Simulation summary

compound	space group	theory	remark	mixing energy relative to LaFeO₃ and BiFeO₃ in the R3̄c structure [meV per atom]
LaBiFe₂O₆	R32	SCAN	doubtful: it includes the strain energy of another functional's geometry	-2.030